Calculated properties

- amorphous (Zr0.62Ti0.38)O2: r2SCAN with HSE06's shift (remark: a learned potential made the glass) theoretical Tauc gap 4.30 eV, optical constant n at 633 nm 2.278
- amorphous Zn-Si-W-Sn-O (cation ratio Zn:Si:W:Sn = 40:30:20:10): r2SCAN with HSE06's shift (remark: a learned potential made the glass) theoretical Tauc gap 4.25 eV, optical constant n at 633 nm 1.829